Calculated properties

Measurements on SiC (hexagonal, P63mc) find a mean surface energy of 3 J/m².
Q: What does r2SCAN+rVV10 give for the (20-23) face of 6H-SiC (P6_3mc, hexagonal) (remark: may be polar)?
A: The surface energy γ is 3.79 J/m2.

Q: What does r2SCAN give for the (010) face of La2Pd3Ge5 (Ibam, orthorhombic)?
A: The surface energy γ is 1.11 J/m2.

Q: What does r2SCAN give for the (111) face of half-Heusler LiZnN (remark: may be polar)?
A: The surface energy γ is 1.15 J/m2.

Q: What does r2SCAN give for the (001) face of ZrSi2-type HfGe2?
A: The surface energy γ is 1.15 J/m2.

Task: estimate the r2SCAN result for the (11-20) face of ScZr7Al6 (P-6m2, hexagonal).
Answer: surface energy γ 1.87 J/m2

Task: estimate the r2SCAN result for the (110) surface of tetragonal TlInTe2 (I4/mcm) (remark: may be polar).
Answer: surface energy γ 0.45 J/m2

Task: estimate the r2SCAN+rVV10 result for the (001) face of CaHf3N4 (Pmmm, orthorhombic).
Answer: surface energy γ 1.56 J/m2

Task: estimate the r2SCAN+rVV10 result for the (201) face of BiAsSe (Pnma, orthorhombic).
Answer: surface energy γ 0.48 J/m2

Q: What does r2SCAN give for the (010) face of KTa3O8 (Cmcm, orthorhombic)?
A: The surface energy γ is 0.22 J/m2.

Task: estimate the r2SCAN+rVV10 result for the (101) surface of LiSn2Te3 (Immm).
Answer: surface energy γ 0.40 J/m2

Q: What does r2SCAN+rVV10 give for the (01-18) face of CdInPS (R3m, rhombohedral)?
A: The surface energy γ is 0.72 J/m2.

Task: estimate the r2SCAN+U+rVV10 result for the (110) face of MnIn2I4 (I-42m, tetragonal).
Answer: surface energy γ 0.08 J/m2